Calculated properties

Compound, System, Functional, Remark, Reaction energy of the conversion [eV]
a-SiO₂ with 1.4 free OH/nm², "reaction Si* + 2 AlCl3(g) → [2 Al in Si's place, with 2 Cl adsorbed]* + SiCl4(g) at a top Si atom (originally bonded to 4 O), cell area 1.45 nm²", rev-vdW-DF2//r2SCAN+rVV10, "not checked against measurements; a state may be metastable; another Si also takes a fifth neighbour, which the equation doesn't show; one patch of a glass that a learned potential made; the site is in a strained three-membered ring; the surface is metastable, as it has a lower form", -2.24